| Crystal | System | Method | Remark | Energy of reaction to the separated products [eV] | Reaction energy with products still adsorbed [eV] | ΔE_des of the gaseous product [eV] |
|---|---|---|---|---|---|---|
| α-cristobalite SiO2(101) with 4.9 single silanols per nm² | reaction O-H* + O-ZrCl3* → (O)2ZrCl2* + HCl (later ligand exchange; following O-H* + ZrCl4 → O-ZrCl3* + HCl; the grafted Zr is bonded to one O and one OH of the surface), 1.63 nm² cell | HSE06-D3(BJ)//r²SCAN+rVV10 | not checked against measurements | 0.75 | 0.55 | 0.20 |